Simulation summary

[r2SCAN] Co3NiSi8 (P-1, #2), arsenic-for-silicon substitution (As_Si) (next to 2 Co and 2 Ni), substituted fraction x = 1/24 (remark: doubtful: it includes the strain energy of another functional's geometry): substitution energy = 0.8 eV
[LDA] SnNbVS6 (Cm, #8), neutral sulfur vacancy (Vac_S) (next to 2 Nb and 1 Sn), 27-atom cell, μ_i = μ_i(pure element) (remark: doubtful: it includes the strain energy of another functional's geometry): ΔE_f = 1.6 eV
[GFN1-xTB (tight binding)] Sn2GeSi (P3m1, #156): bulk elastic modulus = 56 GPa
[PBEsol] MgCuAl2, thin (001)-oriented layer, ≈14-Å-thick layer: a = 3.955 Å, length of lattice vector b = 9.220 Å, avg. NN distance r_NN = 2.526 Å, thickness d from the bottommost to the topmost atom = 13.38 Å
[SevenNet-0 (machine-learned potential)] In2GaAlS6 (R3, #146), neutral aluminum antisite on the indium site (Al_In) (site 2 of 2), 30-atom cell, μ_i = μ_i(pure element): ΔE_f = -1.0 eV
[PBEsol] IrCoCu2Al4 (Cmm2, #35): N(E) within ~0.4 eV of E_F = 0.103 states/eV per atom
[PBE] Al2PAs (Pm): bulk elastic modulus = 75 GPa
[LDA] AlBN2 (P3m1, #156), (11-20)-oriented surface, film 5.7 angstroms in thickness: calculated VBM–CBM gap = 2.2 eV